First-principles data

[HSE06 hybrid DFT] c-indium oxide, complex formed by a Mg substitutional on In and a Zr substitutional on In, charge +1, spin 1/2, on the In site with 6 O at a mean 2.18 Å and the In site with 6 O at a mean 2.19 Å, about C1 symmetry, nucleus: In with 6 O at 2.13 to 2.19 Å, 2.19 Å from the atom with the most spin (remark: the isotropic part lacks core polarization): isotropic ¹¹⁵In hyperfine coupling a = -159 MHz, axial ¹¹⁵In hyperfine coupling b (A∥ = a + 2b) = -3.99 MHz